Crystal, Symmetry, Functional, Remark, Result
Sc2Ir5SnSi2, P4/mbm, r2SCAN, -, states at Fermi level with spin-orbit coupling 0.26 per eV per atom
strontium nickel silicide SrNiSi3, "I4mm, #107", r2SCAN, -, mean Bader basin volume (Sr) 16.5 Å³; mean Bader basin volume (Ni) 15.6 Å³; mean Bader basin volume (Si) 17.7 Å³
terbium selenide Tb2Se3, "Pnma, #62", r2SCAN, -, mean Bader charge (Tb) 1.87 e; mean Bader charge (Se) -1.25 e
SiSeS, "C2/m, #12", r²SCAN+rVV10, -, "electrons per atom (filled shells, Si 3p) 2.2; electrons per atom (filled shells, Se 4p) 4.4; band centre from the valence band top (filled shells, Se 4p) -2.33 eV; electrons per atom (filled shells, S 3p) 4.5; band centre from the valence band top (filled shells, S 3p) -2.86 eV"
La6InSn, P4/mmm, r2SCAN, -, nearest neighbours (La–La) 3.57 Å; nearest neighbours (La–Sn) 3.57 Å; nearest neighbours (La–In) 3.58 Å
Ba3Ga2Al4, P-6m2, r2SCAN, -, states at the Fermi level per eV per atom of its element (Ba 5d) 0.42; states at the Fermi level per eV per atom of its element (Ga 4s) 0.005; states at the Fermi level per eV per atom of its element (Ga 4p) 0.50; states at the Fermi level per eV per atom of its element (Al 3p) 0.43
C2H18N8O8P2, "P-1, #2", r²SCAN+rVV10, -, mean electron effective mass 0.82 m_e
TaCo5 intermetallic, "Cmmm, #65", r2SCAN, -, magnetisation 1.07 T; spin polarisation at Fermi level -63 %
Ti7Bi intermetallic, "I4/mmm, #139", r2SCAN, -, volume 18.3 Å³/atom
thallium zinc palladium fluoride Tl2ZnPdF6, "P4/mmm, #123", r2SCAN, -, mean electron effective mass 13.00 m_e
Sc3PtAu2 intermetallic, "P4/mmm, #123", r2SCAN, -, mean Bader charge (Sc) 1.67 e; mean Bader charge (Pt) -1.81 e; mean Bader charge (Au) -1.60 e
(NH3OH)Cl, "P21/c, #14", r²SCAN+rVV10 shifted to the HSE06 gap, -, onset of direct absorption at 1 per μm 7.27 eV; computed onset above band gap 0.15 eV; onset of direct absorption at 10 per μm 7.43 eV; direct absorption at 589 nm 0.00 per μm; efficiency of an ideal solar cell 0.5 μm thick by direct absorption 0.0 %
Sr2IrPtAl4, Amm2, r2SCAN, "metallic, and in good metals electrons carry most of the heat", bulk over shear modulus 1.68; longitudinal sound speed 4.32 km/s; transverse sound speed 2.49 km/s; mean sound speed 2.77 km/s; Debye temperature 293 K; minimum lattice thermal conductivity 0.65 W/(m K)
potassium lithium plutonium oxide K3LiPu2O9, "P-3m1, #164", r2SCAN, -, mean electron effective mass 4.00 m_e
K3Pr(PO4)2, P21/m, r2SCAN, -, bulk modulus 57 GPa
La8Co2In, C2/m, r2SCAN, -, nearest neighbours (La–Co) 2.42 Å; nearest neighbours (La–In) 3.45 Å